| crystal | theory | remark | O-P distance in the transition state (breaking bond) [Å] | magnitude of the transition state's imaginary frequency (rigid slab) [cm-1] | net Bader charge on the adsorbate in the transition state [e] | zero-point correction to the forward barrier [eV] |
|---|---|---|---|---|---|---|
| PO* dissociation to O* and P* on the Al/Ni-terminated NiAl(110) surface | rev-vdW-DF2 | - | 1.83 | 16 | -1.36 | -0.03 |
| O–P bond scission of PO* to O* + P* over the Al termination of Al3Ti(110) | rev-vdW-DF2 | the saddle is mainly another motion than the bond's breaking | 1.78 | 146 | -2.24 | -0.02 |
| loss of one O atom from adsorbed PFO to the Rh(111) surface, leaving PF* and O* | rev-vdW-DF2 | - | 2.16 | 320 | -0.39 | -0.04 |
| PO* dissociation to O* and P* on the Al/Ir-terminated IrAl(110) surface | rev-vdW-DF2 | - | 2.06 | 199 | -1.03 | -0.04 |